Q: What does PBE give for NiPd$_2$Co (P4/mmm, No. 123) (under biaxial strain of +1.5% in the (110) plane)?
A: The density of states within about 0.2 eV of the Fermi level is 1.592 states/eV per atom, the spin polarisation near the Fermi level is -81.10 %, the largest spin moment on one atom is 1.982 μB, the energy relative to the unstrained cell is 5.548 meV/atom and the mean in-plane stress, positive in tension is 4.388 GPa.

Q: What does r²SCAN give for NiCoFeCr (Pmm2, No. 25) (remark: doubtful)?
A: The density of states within about 0.2 eV of the Fermi level is 0.776 states/eV per atom, the mean Fermi velocity is 3.070 10⁵ m/s, the spin polarisation near the Fermi level is -24.70 % and the largest spin moment on one atom is 2.730 μB.

Q: What does r²SCAN give for Pb$_2$SnSiGe$_4$ (Amm2, No. 38) (under biaxial strain of +1.5% in the (010) plane) (remark: doubtful: the average over energy may be far from the value at the Fermi level itself, and can even change the other way)?
A: The density of states within about 0.2 eV of the Fermi level is 0.085 states/eV per atom.

Q: What does PBEsol give for InSb (P4/mmm, No. 123) (at 1.5 gigapascals)?
A: The density of states within about 0.2 eV of the Fermi level is 0.519 states/eV per atom and the mean Fermi velocity is 11.04 10⁵ m/s.

Task: estimate the PBE result for Pt$_6$CoMn (R$\bar{3}$m, No. 166).
Answer: density of states within about 0.2 eV of the Fermi level 1.234 states/eV per atom, spin polarisation near the Fermi level -23.71 % and largest spin moment on one atom 3.839 μB

Task: estimate the LAK result for NbZrHf$_2$Si$_4$ (Pmm2, No. 25).
Answer: density of states within about 0.2 eV of the Fermi level 0.397 states/eV per atom

Q: What does PBE+D3(BJ) give for SnSTe (P$\bar{6}$m2, No. 187) (cell parameters taken from ReSTe)?
A: The density of states within about 0.2 eV of the Fermi level is 0.428 states/eV per atom.

Task: estimate the WC result for alpha-ZrSi.
Answer: density of states within about 0.2 eV of the Fermi level 0.265 states/eV per atom

Q: What does revTPSS give for TeSe (P6$_3$mc, No. 186)?
A: The density of states within about 0.2 eV of the Fermi level is 0.356 states/eV per atom and the mean Fermi velocity is 3.459 10⁵ m/s.

Q: What does r²SCAN give for Al$_2$LaRbGe$_2$ (Pmm2, No. 25) (cell parameters taken from CsLaAl$_2$Ge$_2$)?
A: The density of states within about 0.2 eV of the Fermi level is 0.428 states/eV per atom.

Task: estimate the SCAN result for In$_5$NAs$_4$ (R3m, No. 160).
Answer: density of states within about 0.2 eV of the Fermi level 0.075 states/eV per atom

Task: estimate the r²SCAN result for TiLuSeO$_6$ (P312, No. 149) (at 12 gigapascals) (remark: doubtful: the average over energy may be far from the value at the Fermi level itself, and can even change the other way).
Answer: density of states within about 0.2 eV of the Fermi level 0.455 states/eV per atom

Q: What does LAK give for Ta$_2$LiAgS$_6$ (Cmmm, No. 65)?
A: The density of states within about 0.2 eV of the Fermi level is 0.112 states/eV per atom.

Q: What does LDA give for HfN (P6$_3$/mmc, No. 194) (starting from the NiAs-type structure)?
A: The density of states within about 0.2 eV of the Fermi level is 0.371 states/eV per atom and the mean Fermi velocity is 5.477 10⁵ m/s.

Task: estimate the PBEsol result for Cd$_4$TiCaSb$_4$ (P2/m, No. 10) (uniaxially strained by -1.2% along [010]).
Answer: density of states within about 0.2 eV of the Fermi level 0.420 states/eV per atom, spin polarisation near the Fermi level 76.22 %, largest spin moment on one atom 1.282 μB, energy relative to the unstrained cell 0.554 meV/atom and uniaxial stress, positive in tension -0.512 GPa

Task: estimate the r²SCAN result for Mo2Ru2CP3 (P3m1) (+2.25% biaxial strain in the (0001) plane, other dimensions held).
Answer: density of states within about 0.2 eV of the Fermi level 0.600 states/eV per atom, energy relative to the unstrained cell 18.87 meV/atom and mean in-plane stress, positive in tension 9.694 GPa